- tetragonal Ta3Mo3CN3 (space group P4mm), Mo-site W (W_Mo) (next to 2 N), 1 in 12: r2SCAN meta-GGA mean density of states in a window of roughly ±0.4 eV centred on EF 0.379 states/eV per atom
- Ag7Al (space group Fm-3m), Si substituting for Al, 1 in 4: HSE06 hybrid DFT mean density of states in a window of roughly ±0.4 eV centred on EF 0.203 states/eV per atom